Calculated properties

Calculations on B diffusion along the coincidence interface of Ru(0001) with β-Si3N4(0001) (25:3 surface unit cells, twist angle 30°, in-plane strain in Si3N4 of 2.6% and 2.6%) with r2SCAN (remark: this method missed its lab check; an idealized interface) yield a substitutional B energy relative to the most stable B site there of 1.10 eV and an energy of the B interstitial relative to the lowest-energy B configuration there of 0.00 eV.
With PBEsol, we obtain for B diffusion along the (21-31) twin boundary in hcp Ru (remark: the same calculation in r2SCAN missed its lab check) a substitutional B energy relative to the most stable B site there of 1.34 eV and an energy of the B interstitial relative to the lowest-energy B configuration there of 0.00 eV.
Calculations on B diffusion along the coincidence interface of W(001) with TiN(001) (8:9 surface unit cells, twist angle 45°, in-plane strain in TiN of -0.2% and -0.2%) with r2SCAN (remark: this method missed its lab check; an idealized interface) yield a substitutional B energy relative to the most stable B site there of 0.95 eV and an energy of the B interstitial relative to the lowest-energy B configuration there of 0.00 eV.